With r2SCAN+rVV10, we obtain for a surface Hf atom (bonded to 6 O, and to N of the adsorbate; 3.2 Å below the adsorbate-free surface's top heavy atom) beside intact adsorbed HNEt2 on amorphous HfO2 bearing 6.7 OH groups per square nanometer (coverage 0.84 × 10¹⁴ cm⁻²) (remark: one small patch, and a learned potential made the glass) a Hf-O bond length (min) of 2.03 Å, a largest bond length d(Hf–O) of 2.27 Å and a distance from surface Hf to the bonded N atom of the adsorbate of 2.47 Å.